Computed values

| Compound | Case | Method | Remark | Result |
|---|---|---|---|---|
| freestanding ZrO2 membrane with (-111) faces and 8 cation layers, derived from the monoclinic P21/c polymorph | with 4 H2O taken up on each face per 44 Å² cell | r²SCAN+rVV10 | not checked against measurements; some molecules are loosely bound and turn easily; sensitive to the arrangement of H | effective coordination number in cation layer 1 (counted from the face with the higher vacuum level) 6.7; effective coordination number in cation layer 2 (counted from the face with the higher vacuum level) 6.8; effective coordination number in cation layer 3 (counted from the face with the higher vacuum level) 6.7; effective coordination number in cation layer 4 (counted from the face with the higher vacuum level) 6.7; effective coordination number in cation layer 5 (counted from the face with the higher vacuum level) 6.7; effective coordination number in cation layer 6 (counted from the face with the higher vacuum level) 6.7 |
| substrate-free Hf0.5Zr0.5O2 film 4 cation layers thick, cut parallel to the (001) plane of the antipolar Pbca crystal | indexed on a 10.0 × 5.2 × 5.1 Å cell, Hf and Zr in alternate planes, bare | r²SCAN+rVV10 | not checked against measurements | effective coordination number in cation layer 1 (counted from the surface, mean of both faces) 5.0; effective coordination number in cation layer 2 (counted from the surface, mean of both faces) 6.7 |